Within an optimally tuned hybrid (PBE-based, with a spin-orbit correction), wulfenite (PbMoO4) is found to have a computed excess of the least direct gap over the band gap, by the optimally tuned hybrid of 0.16 eV.
Within an optimally tuned hybrid (PBE-based, with a spin-orbit correction), MgZn2AlN3 (space group P2/m) is found to have a computed excess of the least direct gap over the band gap, by the optimally tuned hybrid of 0.00 eV.